compound, case, method, remark, result
splitting of surface-bound NiO(Me-amd) into NiO and Me-amd adsorbates on the (111) face of nickel, "Me-amd: N,N'-dimethylacetamidinate", rev-vdW-DF2, this method puts whole depositions too far uphill, "surface reaction energy ΔE, each adsorbate in its own cell 0.60 eV"
OSG (SiCOH) with two methyl groups per three Si atoms (modeled as Si27C18O45H54), "reaction Si-CH3 + H2S → Si-SH + CH4 of one molecule with one Si-CH3 bond, scission of a representative 1.85 Å bond, with 3 O and 1 C around the attacked silicon and 3 H and 1 Si around the leaving carbon, whose other bonds lie 108°, 112° and 113° from it", r2SCAN+rVV10, this method missed its lab check on reaction energies; the glass is a bond-switching model, overall reaction energy from the separated molecule and glass to the reacted glass and gaseous by-product (negative if exothermic) -0.67 eV
reaction Ti(CH3NCH2)(N(CH3)2)3* → Ti(N(CH3)2)3* + CH3NCH2* on Si-terminated TiSi(210) (axes b < c < a), -, rev-vdW-DF2, this method puts whole depositions too far uphill, "surface reaction energy ΔE, each adsorbate in its own cell -0.83 eV"
amorphous HfO2 with 6.7×10¹⁴ OH/cm², "reaction [C4H9O3P]H* + Hf(NEtMe)4 → [C4H9O3P]Hf(NEtMe)3* + HNEtMe (Hf(NEtMe)4 = tetrakis(ethylmethylamido)hafnium) at a full inhibitor layer of butylphosphonic acid (bound by BuPO3H2 + OH* → PC4H10O3* + H2O; 3.3 per nm²), less one molecule per cell,, 1.19 nm² supercell", rev-vdW-DF2//r2SCAN+rVV10, not checked against measurements; one patch of a glass that a learned potential made; other bonds change too; the separated products may be too high, energy of the separated products relative to the separated reactants -1.05 eV
reaction Ru(CH3C(O)CHC(CH2)O)(acac)2* → Ru(acac)2* + CH3C(O)CHC(CH2)O* on Ru(10-15), acac: acetylacetonate, rev-vdW-DF2, this method puts whole depositions too far uphill, "surface reaction energy ΔE, each adsorbate in its own cell -1.15 eV"
"cleavage of chlorine from surface-bound SiClI, with SiI and Cl both staying adsorbed, on tetragonal WSi2(112) terminated by silicon", -, rev-vdW-DF2, not checked against measurements, "surface reaction energy ΔE, each adsorbate in its own cell -0.32 eV"
Al(CH3)I2(a) → Al(CH3)I(a) + I(a) on the Al-terminated (110) face of Al3Ta, -, optB88-vdW//rev-vdW-DF2, this method puts whole depositions too far uphill, "surface reaction energy ΔE, each adsorbate in its own cell 0.27 eV"
H2O* → OH* + H* on N/Ti-terminated TiN(100), -, RPBE//rev-vdW-DF2, not checked against measurements, "surface reaction energy ΔE, each adsorbate in its own cell -0.17 eV"
amorphous Si2N2O, "reaction Si-N + HBr → Si-Br + H-N of one molecule with one Si-N bond, mean over 3 typical bonds", PBE0-D3(BJ) on r2SCAN+rVV10 geometries, the same calculation in r2SCAN+rVV10 missed its lab check on reaction energies; a learned potential made the glass; many such bonds gave no path; at some sites the attacked bond doesn't fully break, "energy change on reaction, starting from the free gas and the gas-free glass (negative when favoured) 1.63 eV"
the reaction Co(CO)2(NO)* → Co(CO)(NO)* + CO* on Al/Co-terminated CoAl(110), -, r2SCAN+rVV10//rev-vdW-DF2, this method puts whole depositions too far uphill; the energy of spin polarization is rev-vdW-DF2's; the slab's lower magnetic state isn't used, "surface reaction energy ΔE, each adsorbate in its own cell -0.52 eV"
"stepped silicon (001)-(2×1) surface, rebonded SB edge structure, all other surface sites capped by H", "reaction Si2H6(g) → Si2H5* + H* (dissociative adsorption) at the two atoms of the upper terrace's last dimer (bare Si and bare Si), 4.73 nm² surface cell", HSE06-D3(BJ)//r2SCAN+rVV10 with a ωB97M-V cluster correction, not checked against measurements; a bare dimer is flat rather than buckled in some state, product energy referenced to the separated reactants -2.52 eV
the reaction RhCl3* + BH2* → RhCl2* + BH2Cl* on Rh(111), -, RPBE//rev-vdW-DF2, this method puts whole depositions too far uphill, "surface reaction energy ΔE, each adsorbate in its own cell -0.01 eV"
clean Cu(111) surface, "reaction Ru(tmm)(CO)3 → Ru(tmm)(CO)2* + CO* (Ru(tmm)(CO)3 = tricarbonyl(trimethylenemethane)ruthenium) at a full inhibitor layer of iodoethane (bound by EtI → C2H5* + I*; 2.7 per nm²), 1.48 nm² supercell", r2SCAN+rVV10, not checked against measurements, "reaction energy with the products still adsorbed, referenced to the separated reactants 0.00 eV"
Si0.5Ge0.5(100)-2×1 surface with one hydrogen atom bonded to each end of every dimer, "reaction Ge2H6 → GeH2(GeH3)* + H* (opening one of the surface's Si-Ge bonds), 1.22 nm² supercell", HSE06-D3(BJ)//r2SCAN+rVV10, not checked against measurements; one random arrangement of the alloy, "reaction energy with the products still adsorbed, referenced to the separated reactants -0.70 eV"
clean Pt(111) surface, "reaction HfCpCl3 → Hf(C5H5)Cl2* + Cl* (HfCpCl3 = trichloro(cyclopentadienyl)hafnium), 1.07 nm² supercell", r2SCAN+rVV10, not checked against measurements; its electronic state is in doubt, "reaction energy with the products still adsorbed, referenced to the separated reactants -2.12 eV"
"methylated amorphous SiO2 (a model of SiOCH), with 2.8 Si-CH3 and 1.4 OH per nm²", "reaction O-H* + Ti(NMe2)4 → O-Ti(NMe2)3* + HNMe2 (Ti(NMe2)4 = tetrakis(dimethylamido)titanium), 1.45 nm² cell", optB88-vdW//r2SCAN+rVV10, not checked against measurements; one patch of a glass that a learned potential made; the slab may have a lower form, "reaction energy with the products still adsorbed, referenced to the separated reactants -2.01 eV; energy of the separated products relative to the separated reactants -1.57 eV; energy cost of desorbing the volatile by-product 0.44 eV"